Calculations on a neutral Taᵢ center in tetragonal barium tantalum tin oxide Ba₃TaSn₂O₉ in P4/mmm (30-atom cell) with HSE12s yield a density of states within about 0.4 eV of the Fermi level of 0.058 states/eV per atom.
With GGA-PBEsol, we obtain for a Zr_{Hf} center (site 3 of 3) in hexagonal hafnium titanium nitride Hf₅TiN₆ in P6̄m2 (1 in 20) a density of states within about 0.4 eV of the Fermi level of 0.252 states/eV per atom.
Calculations on a neutral Al_{W} center in cubic intermetallic Nb₆WAl in Pm3̄ (32-atom cell) with r²SCAN yield a density of states within about 0.4 eV of the Fermi level of 0.862 states/eV per atom.
With r2SCAN+SOC, we obtain for a B_{C} center (next to 3 Mo and 3 Ta) in hexagonal Ta₂Mo₅C₃N₄ in P6̄m2 (11.1% B) a density of states within about 0.4 eV of the Fermi level of 0.424 states/eV per atom.